First-principles data

intermetallic HfWMn$_{4}$ (space group P$\bar{3}$m1, #164)
functional: MACE-MPA-0 (machine-learned potential)
volume per atom: 13.3 Å^3/atom

Cs2PuO2F4 (space group C2/m)
functional: PBEsol
volume per atom: 19.8 Å^3/atom